Within r²SCAN, Sb at infinite dilution in CaGaN (space group P4/nmm) (remark: it replaces Ga; with a chemical potential of -0.5 eV for the replaced atom) is found to have a heat of solution from its element of 0.03 eV.